Simulation summary

(101) surface of α-cristobalite SiO$_2$ with 4.9 Q³ silanols/nm², band of the O-H stretch of weakly hydrogen-bonded OH bonded to Si (one mode per cell) at the reacting site after the step O-SiMe3* + GaMe3 → O-GaMe2* + SiMe4 (earlier: SiMe3(NMe2) binds at O-H and loses NMe2 as HNMe2), simulation cell of 1.6 nm²
functional: rev-vdW-DF2
remark: such values missed their lab check in r2SCAN+rVV10; the product may have lower forms
ω$_{harm}$: 3445 cm^-1